Simulation summary

| formula | space group | system | method | workfunction [eV] |
|---|---|---|---|---|
| Y-Ag-Al compound Y3Ag2Al7 | R-3m | (01-12) face, AgAl2-terminated, with Y beneath | r²SCAN | 3.82 |
| TbFe2Si2 | I4/mmm | (001) surface, ending in Si over 2 Fe | r²SCAN | 4.59 |